Calculated properties

orthorhombic intermetallic MoCuRu3Ni3 in #25 / PET-OMat-S (machine-learned potential) / S-wave velocity of the polycrystalline material: 2.908 km/s / Debye temperature ΘD from the average sound velocity: 414.2 K
orthorhombic LuScMn2Ru2Si4 in #21 / PET-OMat-S (machine-learned potential) / S-wave velocity of the polycrystalline material: 3.161 km/s / Debye temperature ΘD from the average sound velocity: 420.1 K